Simulation summary

compound & symmetry & method & result \\
\hline
CsMnP & P4/nmm, #129 & r²SCAN+rVV10 & average partial charge on cesium by Bader partitioning 0.67 e; average partial charge on manganese by Bader partitioning 0.87 e; average partial charge on phosphorus by Bader partitioning -1.53 e \\
C15 MgZn$_{2}$ & - & DFT-r2SCAN & average partial charge on magnesium by Bader partitioning 1.56 e; average partial charge on zinc by Bader partitioning -0.78 e \\
Na$_{2}$CuBr$_{4}$ & C2/m, #12 & r²SCAN+U+rVV10 & average partial charge on sodium by Bader partitioning 0.87 e; average partial charge on copper by Bader partitioning 0.84 e; average partial charge on bromine by Bader partitioning -0.64 e \\
Ni$_{2}$Cu$_{5}$Zn$_{5}$ & C2/m, #12 & DFT-r2SCAN & average partial charge on nickel by Bader partitioning -0.18 e; average partial charge on copper by Bader partitioning -0.12 e; average partial charge on zinc by Bader partitioning 0.19 e \\
Cs$_{2}$ZnZr$_{2}$F$_{12}$·6H$_{2}$O & P2$_{1}$/c, #14 & DFT-r2SCAN & average partial charge on cesium by Bader partitioning 0.94 e; average partial charge on zinc by Bader partitioning 1.46 e; average partial charge on zirconium by Bader partitioning 2.87 e; average partial charge on oxygen by Bader partitioning -1.25 e; average partial charge on hydrogen by Bader partitioning 0.65 e; average partial charge on fluorine by Bader partitioning -0.78 e \\
Ti4Sb2N & Pbam & DFT-r2SCAN & average partial charge on titanium by Bader partitioning 1.21 e; average partial charge on antimony by Bader partitioning -1.42 e; average partial charge on nitrogen by Bader partitioning -2.01 e \\
Mg3TaRh4 & Pmmm & DFT-r2SCAN & average partial charge on magnesium by Bader partitioning 1.59 e; average partial charge on tantalum by Bader partitioning 1.41 e; average partial charge on rhodium by Bader partitioning -1.54 e \\
HfCuAu$_{4}$ & C2/m, #12 & DFT-r2SCAN & average partial charge on hafnium by Bader partitioning 1.91 e; average partial charge on copper by Bader partitioning 0.35 e; average partial charge on gold by Bader partitioning -0.56 e \\
NaZr$_{2}$VF$_{11}$ & C2/m, #12 & r²SCAN+U & average partial charge on sodium by Bader partitioning 0.92 e; average partial charge on zirconium by Bader partitioning 2.90 e; average partial charge on vanadium by Bader partitioning 1.68 e; average partial charge on fluorine by Bader partitioning -0.76 e \\
Ag3NbBr2Cl6 & C2/m & r²SCAN+rVV10 & average partial charge on silver by Bader partitioning 0.60 e; average partial charge on niobium by Bader partitioning 2.37 e; average partial charge on bromine by Bader partitioning -0.44 e; average partial charge on chlorine by Bader partitioning -0.55 e \\
ScCo$_{3}$Zn$_{9}$ & C2/m, #12 & DFT-r2SCAN & average partial charge on scandium by Bader partitioning 1.59 e; average partial charge on cobalt by Bader partitioning -0.33 e; average partial charge on zinc by Bader partitioning -0.07 e \\
Sc$_{3}$Ag$_{2}$ & P4/mmm, #123 & DFT-r2SCAN & average partial charge on scandium by Bader partitioning 1.15 e; average partial charge on silver by Bader partitioning -1.62 e \\
Zn$_{2}$FeTaO$_{6}$ & P2$_{1}$/m, #11 & r²SCAN+U & average partial charge on zinc by Bader partitioning 1.36 e; average partial charge on iron by Bader partitioning 1.97 e; average partial charge on tantalum by Bader partitioning 3.01 e; average partial charge on oxygen by Bader partitioning -1.28 e \\
Rb$_{2}$AlTe$_{3}$O$_{12}$ & R$\bar{3}$m, #166 & DFT-r2SCAN & average partial charge on rubidium by Bader partitioning 0.91 e; average partial charge on aluminum by Bader partitioning 2.61 e; average partial charge on tellurium by Bader partitioning 3.50 e; average partial charge on oxygen by Bader partitioning -1.24 e \\
Er$_{3}$Cu$_{4}$Sn$_{4}$ & Immm, #71 & DFT-r2SCAN & average partial charge on erbium by Bader partitioning 1.55 e; average partial charge on copper by Bader partitioning -0.37 e; average partial charge on tin by Bader partitioning -0.79 e \\
Y8CAs3Se4 & R-3m & DFT-r2SCAN & average partial charge on yttrium by Bader partitioning 1.79 e; average partial charge on carbon by Bader partitioning -2.39 e; average partial charge on arsenic by Bader partitioning -1.95 e; average partial charge on selenium by Bader partitioning -1.51 e \\
Ba4SI4 & C2/m & r²SCAN+rVV10 & average partial charge on barium by Bader partitioning 1.27 e; average partial charge on sulfur by Bader partitioning -1.65 e; average partial charge on iodine by Bader partitioning -0.86 e \\
Mg$_{2}$Rh$_{5}$SnSi$_{2}$ & P4/mbm, #127 & DFT-r2SCAN & average partial charge on magnesium by Bader partitioning 1.65 e; average partial charge on rhodium by Bader partitioning -1.09 e; average partial charge on tin by Bader partitioning 0.54 e; average partial charge on silicon by Bader partitioning 0.81 e \\
Mg$_{2}$TaAlB$_{8}$ & P6/mmm, #191 & DFT-r2SCAN & average partial charge on magnesium by Bader partitioning 1.67 e; average partial charge on tantalum by Bader partitioning 1.56 e; average partial charge on aluminum by Bader partitioning 2.37 e; average partial charge on boron by Bader partitioning -0.91 e \\
PuAl2Si2 & Imma & DFT-r2SCAN & average partial charge on plutonium by Bader partitioning 0.84 e; average partial charge on aluminum by Bader partitioning 0.54 e; average partial charge on silicon by Bader partitioning -0.96 e \\
Co$_{3}$Ni$_{2}$Pt$_{4}$ & C2/m, #12 & DFT-r2SCAN & average partial charge on cobalt by Bader partitioning 0.53 e; average partial charge on nickel by Bader partitioning 0.30 e; average partial charge on platinum by Bader partitioning -0.55 e \\
RaAu$_{2}$F$_{12}$ & P$\bar{4}$m2, #115 & r²SCAN+rVV10 & average partial charge on radium by Bader partitioning 1.81 e; average partial charge on gold by Bader partitioning 2.18 e; average partial charge on fluorine by Bader partitioning -0.52 e \\
Sr2MnFeO6 & Fm-3m & r²SCAN+U & average partial charge on strontium by Bader partitioning 1.63 e; average partial charge on manganese by Bader partitioning 1.97 e; average partial charge on iron by Bader partitioning 1.97 e; average partial charge on oxygen by Bader partitioning -1.20 e \\
Pb$_{4}$Hf$_{2}$Sb$_{2}$O$_{13}$ & Imm2, #44 & DFT-r2SCAN & average partial charge on lead by Bader partitioning 1.39 e; average partial charge on hafnium by Bader partitioning 2.74 e; average partial charge on antimony by Bader partitioning 3.11 e; average partial charge on oxygen by Bader partitioning -1.33 e \\